crystal; symmetry; system; theory; remark; result; experiment
jadeite (NaAlSi2O6); -; -; PBE; -; energy of formation -2.75 eV per atom; formation enthalpy -3029.9 kJ/mol (jadeite, 298 K)
GaP(110) surface; -; slab thickness = 7.7 Å; PBEsol; -; calculated band gap 1.12 eV; GaP (F-43m): band gap 2.25 eV (p-type)
Ni; -; Al on a lattice site (Al_Ni), site fraction 1/27; PBE; -; "density of states within about 0.4 eV of the Fermi level 1.470 states/eV per atom; spin polarisation near the Fermi level -62.46 %; net spin moment of the cell 14.87 μB; largest spin moment on one atom 0.650 μB"; -
HfMoN2; P-6m2; (11-20) surface, 8.8 Å film; PBE; -; density of states within about 0.2 eV of the Fermi level 0.432 states/eV per atom; -
MgZnTe2; P3m1; neutral Te-on-Zn antisite, 36-atom cell; PBEsol; -; "calculated widest gap near the Fermi level 0.780 eV; calculated gap between filled and empty levels 0.780 eV"; -
In4N3P; Pmm2, #25; -; r2SCAN; -; calculated gap between filled and empty levels 0.000 eV; -
InPbTe2; P4/mmm, #123; -; PBE; doubtful: it includes the strain energy of another functional's geometry; energy of formation -0.31 eV per atom; -
PdPtSi2(100) surface; Pmn21, #31; slab thickness = 5.4 Å; revPBE; -; calculated band gap 0.00 eV; -
Ca3GeS; Imma, #74; -; r2SCAN; -; "shear modulus (Hill average) 18.09 GPa; Young's modulus (Hill average) 47.26 GPa; Poisson's ratio (Hill average) 0.306; longitudinal speed of sound in a polycrystal 4.966 km/s; transverse speed of sound in a polycrystal 2.624 km/s; elastic Debye temperature 286.1 K"; -
perovskite CsCdF3; -; neutral vacant Cd site (Va_Cd), 35-atom simulation cell; LAK; -; "net spin moment of the cell 2 μB; largest spin moment on one atom 0.119 μB"; -
rutile RuO2; -; -; PBE; -; density of states within about 0.4 eV of the Fermi level 0.641 states/eV per atom; -
WMo2S6; Cm; -; PBE+D3(BJ); -; volume 17.2 Å³ per atom; -